{"formula": "PdSc8Zn2", "sg": "C2/m", "xc": "DFT (r2SCAN)", "elastic constant C44 [GPa]": 49.1, "elastic constant C55 [GPa]": 11.7, "elastic constant C66 [GPa]": 44.1, "elastic constant C15 [GPa]": -4.8, "elastic constant C25 [GPa]": -0.2, "elastic constant C35 [GPa]": -1.8}